| Crystal | Space group | Functional | Hole effective mass m_h* harmonically averaged over directions [m0] |
|---|---|---|---|
| trigonal Cd3Mg3S5Te | No. 156 | r2SCAN+D4 | 0.347 |